## NZr (space group Fm-3m), in compression along [100], other stresses relaxed
r2SCAN meta-GGA results
distance between the Zr-N neighbours that the load stretches most (at 0% compressive strain): 2.293 Å
distance between the Zr-N neighbours that the load stretches most (at 0.8% compressive strain): 2.296 Å
distance between the Zr-N neighbours that the load stretches most (at 2% compressive strain): 2.302 Å
distance between the Zr-N neighbours that the load stretches most (at 4% compressive strain): 2.311 Å
distance between the Zr-N neighbours that the load stretches most (at 6% compressive strain): 2.320 Å
distance between the Zr-N neighbours that the load stretches most (at 8% compressive strain): 2.330 Å